GdPt2Si2 [P4/nmm], (100) surface, 4.2 Å film by HSEsol → calculated band gap 0.00 eV
V2ZnN [R-3m], neutral N vacancy, 28-atom cell by WC → density of states within about 0.4 eV of the Fermi level 0.689 states/eV per atom
SrAuBiSe3 [P21/m] by DFT-PBEsol → energy of formation -0.80 eV per atom
ZrV2SnSe8 [C2], sheet, 1 layer by r2SCAN+D3(BJ) → net moment 0.18 μB per atom
tetragonal Mg2YPd5 [No. 139], Pb_Mg, 1 in 8 by DFT (r2SCAN) → density of states within about 0.4 eV of the Fermi level 0.317 states/eV per atom
2H beta-CuCNS, Sc_Cu, 1 in 8 by DFT (r2SCAN) → lattice constant a 3.854 Å, lattice constant c 10.96 Å, mean distance from the doped site to its nearest neighbour 2.063 Å, change in volume per atom 3.930 %
Zr3NbO [R-3m], N substituting for O, 1 in 7 by r2SCAN+D3(BJ)-ATM → density of states within about 0.4 eV of the Fermi level 0.694 states/eV per atom
orthorhombic NaH3O2 [No. 61], 2D slab, 2 layers by rVV10 → ionization potential 5.59 eV
monoclinic SrBi2O4 [No. 12] by r2SCANh → calculated band gap 3.71 eV
LaVN2 [P31], P substituting for N, 1 in 18 by DFT (LDA) (remark: doubtful: it includes the strain energy of another functional's geometry) → substitution energy 2.41 eV
Au4InGa2, film with its surfaces parallel to the (10-11) planes, about 11 Å thick (on the ordered crystal's own axes) by DFT-PBEsol → lattice constant a 4.238 Å, lattice constant b 18.16 Å, mean distance to the nearest neighbour 2.590 Å, height between the outermost atoms 9.196 Å
tetragonal Tl2PdBr4 [No. 123], neutral Br_Tl, 28-atom cell by r2SCAN+rVV10 (remark: doubtful: the moment doesn't fit the electron count, so bands are partly filled on this k-mesh) → net spin moment of the cell 1.341 μB, largest spin moment on one atom 0.678 μB
Si7CGe6 [R3], Al substituting for Si (site 3 of 3), 1 in 14 by DFT-PBEsol → substitution energy 0.72 eV
Y2InP [R-3m], (11-20) surface, 5.8 Å film by hybrid DFT (HSE06) → density of states within about 0.2 eV of the Fermi level 0.493 states/eV per atom
BaSnBi2, film with its surfaces parallel to the (001) planes, about 9 Å thick (on the ordered crystal's own axes) by DFT-PBEsol → density of states within about 0.2 eV of the Fermi level 0.543 states/eV per atom
Pd7CuAs2 [I4/mmm], Si substituting for As, 1 in 6 by r2SCAN+SOC → density of states within about 0.4 eV of the Fermi level 0.446 states/eV per atom
wurtzite aluminum arsenide [No. 186] by PBE0 → calculated band gap 3.03 eV [measured: AlAs (cubic, F-43m): band gap = 2.16 eV (indirect)]
orthorhombic aluminum selenide (Al2Se3) [No. 44], (110) surface, 10.9 Å film by BLYP (remark: doubtful: it includes the strain energy of another functional's geometry) → surface energy 0.25 J/m²
triclinic CoPt2Ni4 [No. 2] by DFT (r2SCAN) → calculated band gap 0.00 eV
monoclinic Sc4Ni6SnGe3 [No. 6] by DFT (r2SCAN) → density of states within about 0.4 eV of the Fermi level 0.623 states/eV per atom, energy of mixing from Sc2Ni3Sn2 and Sc2Ni3Ge2 in the R3m structure 11.15 meV/atom
orthorhombic Hf2ZrN4 [No. 63], neutral Hf_Zr, 42-atom cell by HISS → calculated widest gap near the Fermi level 1.144 eV, calculated gap between filled and empty levels 1.144 eV
tetragonal MgAu5Al [No. 123], neutral Au_Mg, 28-atom cell by DFT-PBEsol → density of states within about 0.4 eV of the Fermi level 0.309 states/eV per atom
Sb2STe2 [R-3m], sheet, 1 layer by HSE06+D3 → calculated band gap 1.13 eV
NbPd2 [Immm], In substituting for Pd, 1 in 18 by r2SCAN+rVV10 → density of states within about 0.4 eV of the Fermi level 0.565 states/eV per atom
monoclinic Mg5PbGe6O18 [No. 15], far pair by DFT-PBEsol → interaction energy of the pair (negative for attraction) -0.329 eV
tetragonal Ga4BAs5 [No. 82], neutral V_As (next to 4 Ga), 40-atom cell, from the pure elements by rVV10 (remark: doubtful: it includes the strain energy of another functional's geometry) → defect formation energy 2.09 eV
Sc2S3 [R-3c], (10-10) surface, 3.7 Å film by HISS → electron affinity 3.44 eV
monoclinic Pd3Au2SnAs2 [No. 8] by hybrid DFT (HSE06) (remark: doubtful: the cell and its end members may not have kept one structure) → energy of mixing from Au5SnAs2 and Pd5SnAs2 in the Immm structure -11.04 meV/atom
Y2AgZn4Al3 [C222], Mg substituting for Zn (site 2 of 3), 1 in 12 by DFT-PBEsol (remark: doubtful) → density of states within about 0.4 eV of the Fermi level 0.398 states/eV per atom
tetragonal Ba3SrMg4 [No. 123], neutral V_Mg (14-fold site), 32-atom cell by DFT (r2SCAN) → density of states within about 0.4 eV of the Fermi level 0.961 states/eV per atom
cubic MnZnFe4O8 [No. 216], Cd_Fe, 1 in 8 by DFT-PBEsol → density of states within about 0.4 eV of the Fermi level 0.647 states/eV per atom, spin polarisation near the Fermi level -76.03 %, net spin moment of the cell 18 μB, largest spin moment on one atom 3.690 μB
CsGaSe2 [C2/c], Sn substituting for Ga, 1 in 8 by MS0 (remark: doubtful: it includes the strain energy of another functional's geometry) → substitution energy 1.60 eV